formula, symmetry, case, method, theoretical smallest direct gap [eV]
Mg2Cd3STe4, Imm2, "(100) surface, 6.7 Å film", HSE06, 2.760
CsHgTlCl6, P312, "(11-20) surface, 3.4 Å film", GAM, 3.136